First-principles data

tetragonal NdScSb (space group I4/mmm)
functional: r2SCAN+rVV10
Sc spin moment magnitude (with SOC, without 4f moments): 0.52 μB

orthorhombic TmCoSn (space group Pnma)
functional: r²SCAN
Co spin moment magnitude (with SOC, without 4f moments): 1.55 μB